triclinic Zn<sub>4</sub>Cd<sub>8</sub>SeS<sub>7</sub>Te<sub>4</sub> [P1, triclinic]
functional: PBE+D3
remark: doubtful: it includes the strain energy of another functional's geometry
energy of mixing from Cd2ZnSe2Te and Cd2ZnS2Te in the Cm structure: -3.265 meV/atom